Computed values

Crystal	Symmetry	Functional	Incompressibility [GPa]
LaH2Cl	P6/mmm	DFT (PBE)	46
CdHg4ZnS6	Cm	PET-OMat-S (machine-learned potential)	52